Simulation summary

When an O atom (bonded to 3 In; to 4 In without the defect; 3.52 Å from the defect) at an O vacancy (charge +2; the missing O was bonded to 3 In and 1 Zn; nearest metals In at 2.4 Å, In at 2.6 Å, Zn at 2.8 Å, In at 3.2 Å and Zn at 3.3 Å) in low-density a-InGaZnO<sub>4</sub> model with ρ = 5.24 g·cm⁻³ is calculated with LAK on r²SCAN geometries (remark: such values missed their lab check; a learned potential made the glass; includes a lasting rearrangement of the glass; the sign means little, as η is near 1), the ¹⁷O NMR quadrupolar coupling parameter C_Q is -3.73 MHz.